DFT (r2SCAN) run on RbGd2Se6 [Immm] finished: ρ = 5.43 g/cm³, decomposition energy ΔEd (compound minus competing phases) = 62 meV/atom, E_coh = 4.10 eV per atom, Fermi-level density of states = 0.49 per eV per atom
DFT (r2SCAN) run on hexagonal diamond Si [P63/mmc] finished: ρ = 2.32 g/cm³, decomposition energy ΔEd (compound minus competing phases) = 13 meV/atom, E_coh = 4.66 eV per atom; vs lab value: Si (amorphous): density = 2.3 g/cm³ (298 K); Si (diamond, Fd-3m): cohesive energy = 456 kJ/mol